Computed values

the reaction of adsorbed cyclo[CH(O)CH2CHCHCHCHCH2CH] with adsorbed O to adsorbed cyclo[C(O)CH2CHCHCHCHCH2CH] and OH on Cu(111) was studied in rev-vdW-DF2 (remark: not checked against measurements), where its reaction energy (each species adsorbed separately) equals -0.90 eV.

Within r2SCAN+rVV10//rev-vdW-DF2, the splitting of surface-bound Si2H6 into 2 surface-bound SiH3 fragments on molybdenum(110) with a pre-existing bromine coverage of 3.6 atoms per nm² (1.12 nm² cell) (remark: not checked against measurements; it may split as it lands; an adsorbed state may be short-lived) is found to have a reaction energy (each species adsorbed separately) of -2.54 eV.

Within HSE06-D3(BJ)//r2SCAN+rVV10, the reaction O-Ti(OiPr)3* + H2O → O-Ti(OH)(OiPr)2* + iPrOH (co-reactant's ligand exchange; following O-H* + Ti(OiPr)4 → O-Ti(OiPr)3* + iPrOH; the grafted Ti is bonded to one O and one OH of the surface) on hydroxylated anatase TiO2(001) with 4.7×10¹⁴ cm⁻² terminal OH groups (1.28 nm² cell) (remark: not checked against measurements; other bonds change too) is found to have a reaction energy (from the separated reactants to the separated products) of 0.37 eV, a reaction energy (from the separated reactants to the adsorbed products, before desorption) of -0.07 eV and a desorption energy of the gaseous product of 0.44 eV.

SiCl2CH3* dissociation to SiClCH3* + Cl* on Si-terminated PtSi(011) (cell axes ordered b < a < c) was studied in optB88-vdW//rev-vdW-DF2 (remark: not checked against measurements), where its reaction energy (each species adsorbed separately) equals -0.17 eV.

Al(N(CH3)2)Cl2* → AlCl2* + N(CH3)2* on NiAl(110) (mixed Al/Ni termination) was studied in r2SCAN+rVV10//rev-vdW-DF2 (remark: this method puts whole depositions too far uphill), where its reaction energy (each species adsorbed separately) equals 0.81 eV.

Within r2SCAN+rVV10, the reaction triazole → C2H2N3* + H* (by N-H scission, with the H going to the surface's N; triazole = 1,2,4-triazole) on clean (100) surface of TiN (1.16 nm² cell) (remark: not checked against measurements) is found to have a reaction energy (from the separated reactants to the adsorbed products, with the surface annealed) of -1.38 eV.

the reaction Al(C2H5)2(Cp)* → Al(C2H5)2* + (Cp)* on Al-terminated Al3Ti(110) was studied in optB88-vdW//rev-vdW-DF2 (remark: this method puts whole depositions too far uphill), where its reaction energy (each species adsorbed separately) equals -0.45 eV.

CH2NH* → CH2* + NH* on the N-terminated ε-TaN(10-11) surface was studied in r2SCAN+rVV10//rev-vdW-DF2 (remark: not checked against measurements), where its reaction energy (each species adsorbed separately) equals -0.71 eV.

Within rev-vdW-DF2, Mo(CO)2* → Mo(CO)* + CO* on the Mo/N-terminated β-Mo2N(001) surface (remark: this method puts whole depositions too far uphill; the surface itself rearranges) is found to have a reaction energy (each species adsorbed separately) of 0.90 eV.

Within r2SCAN+rVV10, the reaction MoOF4 → MoOF3* + F* (with one of the surface's OH pulled off it and onto the Mo) on amorphous Al2O3 with 7.2 OH per nm² (1.11 nm² cell) (remark: not checked against measurements; one patch of a glass that a learned potential made; the slab has a lower form) is found to have a reaction energy (from the separated reactants to the adsorbed products) of -2.14 eV.

Within HSE06-D3(BJ)//r2SCAN+rVV10, the reaction O-H* + Ru(PhEt)(Et-chd) → O-Ru(PhEt)(Et-chd·H)* (Ru(PhEt)(Et-chd) = (1-ethyl-1,4-cyclohexadiene)(ethylbenzene)ruthenium) at a full inhibitor layer of (dimethylamino)trimethylsilane (bound by SiMe3(NMe2) + H* → SiC3H9* + C2H7N; 2.8 per nm²) on amorphous SiO2 with 4.1 OH per nm² (1.45 nm² cell) (remark: not checked against measurements; a spectator ligand has slipped on or left its metal; one patch of a glass that a learned potential made; the slab has a lower form) is found to have a reaction energy (from the separated reactants to the adsorbed products) of 2.28 eV.

the reaction SiH3Cl* → SiH2Cl* + H* on Si-terminated tetragonal MoSi2(112) precovered with 14.5 F per nm² (1.24 nm² cell) was studied in rev-vdW-DF2 (remark: not checked against measurements; the surface itself rearranges; the layer rearranges into a higher form than its reference, and a lower one may exist; the layer has a lower arrangement that the search missed; may include a further rebuilding of the surface), where its reaction energy (each species adsorbed separately) equals 0.01 eV.

The reaction GeH4(g) + Cl* → GeH3* + HCl(g) (exchange with a surface group; the two bonds swap partners) at a surface Ge atom on Cl-terminated Ge(110) (1.36 nm² cell) was studied in rev-vdW-DF2//r2SCAN+rVV10 (remark: not checked against measurements; a state may be no true minimum; includes the strain of a crowded layer), where its reaction energy (from the separated reactants to the adsorbed products, before desorption) equals 1.85 eV.

Within HSE06-D3(BJ)//r2SCAN+rVV10, the reaction [C2H3O2]* + MoO2Br2 → Br* + [C2H3O2]MoO2Br at a full inhibitor layer of acetic acid (bound by AcOH + NH2* → C2H3O2* + NH3; 4.3 per nm²) on a-Si3N4 with 4.3 NH2/nm² and 4.3 NH/nm² (1.16 nm² cell) (remark: not checked against measurements; its edge-sharing tetrahedra may be unusually reactive; one patch of a glass that a learned potential made; the slab has a lower form) is found to have a reaction energy (from the separated reactants to the adsorbed products) of -0.08 eV.

Within rev-vdW-DF2//r2SCAN+rVV10, the reaction [C4H9S]* + MoO2Cl2 → Cl* + [C4H9S]MoO2Cl at a full inhibitor layer of butanethiol (bound by BuSH + OH* → C4H9S* + H2O; 5.2 per nm²), less one molecule per cell, on amorphous InGaZnO4 with 6.9 OH per nm² (1.16 nm² cell) (remark: not checked against measurements; one patch of a glass that a learned potential made; the separated products may be too high; the slab has a lower form) is found to have a reaction energy (from the separated reactants to the separated products) of 0.17 eV.

The reaction H* + H* → H2(g) (recombinative desorption) at facing atoms of two dimer rows (Si-H and Si-H) on (2×1) phase of H-covered Si(001) (2.36 nm² cell) was studied in HSE06-D3(BJ)//r2SCAN+rVV10 (remark: not checked against measurements), where its reaction energy (to the separated products) equals 2.36 eV, its reaction energy (to the adsorbed products, before desorption) equals 2.29 eV and its desorption energy of the gaseous product equals 0.07 eV.